Computed values

## α-cristobalite SiO2(101) surface with 4.9 single silanol groups per nm², gain peak (mostly the antisymmetric C-H stretch of CH3 bonded to Al) in the infrared difference spectrum (after less before, reacting groups only, field normal to the surface, 20 cm-1 line width) of the step O-SiMe3* + Al2Me6 → O-Al2Me5* + SiMe4 (earlier: SiMe3(NMe2) binds at O-H and loses NMe2 as HNMe2), 1.6 nm² cell
r2SCAN+rVV10 results
remark: not checked against measurements; the product may have lower forms
infrared intensity gained (per cell, as that of one line of the same height): 27 km/mol